DFT results

Crystal  Symmetry  lab value  Functional  Result
NaCuO2  R-3m  -  DFT (r2SCAN)  mass per unit volume 4.91 g/cm³; cohesive energy (E_coh) 3.78 eV atom⁻¹
PH5Cl4  Cm  -  r2SCAN+D4  mass per unit volume 1.66 g/cm³; formation energy ΔEcp relative to the most competing phases 9 meV atom⁻¹
MnLi5O4  Aea2  -  DFT (r2SCAN)  mass per unit volume 2.66 g/cm³; formation energy ΔEcp relative to the most competing phases 55 meV atom⁻¹; cohesive energy (E_coh) 4.26 eV atom⁻¹
FeLiAs  P4/nmm  -  DFT-PBE  mass per unit volume 5.17 g/cm³; formation energy ΔEcp relative to the most competing phases -47 meV atom⁻¹; cohesive energy (E_coh) 3.63 eV atom⁻¹; total density of states (TDOS) at EF 0.25 per eV per atom
BiSrLi  P6_3/mmc  -  DFT (r2SCAN)  mass per unit volume 5.67 g/cm³; cohesive energy (E_coh) 2.88 eV atom⁻¹
RbPbBr3  Cmcm  -  r2SCAN+rVV10  mass per unit volume 5.00 g/cm³; formation energy ΔEcp relative to the most competing phases 8 meV atom⁻¹; cohesive energy (E_coh) 3.13 eV atom⁻¹
ScY2H3Te3  P6_3/mmc  -  r2SCAN+rVV10  mass per unit volume 6.05 g/cm³; formation energy ΔEcp relative to the most competing phases 57 meV atom⁻¹; cohesive energy (E_coh) 4.27 eV atom⁻¹
SnRhY  P-62m  -  DFT (r2SCAN)  mass per unit volume 8.21 g/cm³; formation energy ΔEcp relative to the most competing phases -68 meV atom⁻¹; cohesive energy (E_coh) 5.23 eV atom⁻¹; total density of states (TDOS) at EF 0.59 per eV per atom
BeSiN2  P2_12_12_1  BeSiN2 (wurtzite, P63mc): density 3.12 g/cm³ (pycnometric)  DFT (r2SCAN)  mass per unit volume 3.13 g/cm³; cohesive energy (E_coh) 5.87 eV atom⁻¹
PdRu4Mo3  P-6m2  -  DFT (r2SCAN)  mass per unit volume 11.52 g/cm³; formation energy ΔEcp relative to the most competing phases 73 meV atom⁻¹; cohesive energy (E_coh) 5.74 eV atom⁻¹; total density of states (TDOS) at EF 0.73 per eV per atom
AlCaRbF6  F-43m  -  r2SCAN+rVV10  mass per unit volume 3.29 g/cm³; formation energy ΔEcp relative to the most competing phases 44 meV atom⁻¹; cohesive energy (E_coh) 5.20 eV atom⁻¹
CoMgLa2O6  P2_1/c  -  r2SCAN+U  mass per unit volume 6.33 g/cm³; formation energy ΔEcp relative to the most competing phases 61 meV atom⁻¹
Lu2C  R-3m  -  DFT (r2SCAN)  mass per unit volume 9.75 g/cm³; formation energy ΔEcp relative to the most competing phases -92 meV atom⁻¹; cohesive energy (E_coh) 5.91 eV atom⁻¹; total density of states (TDOS) at EF 0.43 per eV per atom
Co2Li11N7  P1  -  DFT (r2SCAN)  mass per unit volume 2.62 g/cm³; formation energy ΔEcp relative to the most competing phases 49 meV atom⁻¹; cohesive energy (E_coh) 3.38 eV atom⁻¹
Pb6Mg13  P-3m1  -  DFT (r2SCAN)  mass per unit volume 5.20 g/cm³; cohesive energy (E_coh) 2.17 eV atom⁻¹; total density of states (TDOS) at EF 0.16 per eV per atom
SrMnP2O8  C2/c  -  r2SCAN+U  mass per unit volume 3.74 g/cm³; formation energy ΔEcp relative to the most competing phases -16 meV atom⁻¹